Calculated properties

* RbK2GaAs2 [Ibam, orthorhombic]: r2SCAN+rVV10 hole mass (along c) 0.91 m_e, hole mass (along a) 1.0 m_e, hole mass (along b) 8.4 m_e
* Ba6P3N [R-3, rhombohedral]: r2SCAN+rVV10 electron mass (in the ab plane) 0.35 m_e, electron mass (along c) 0.37 m_e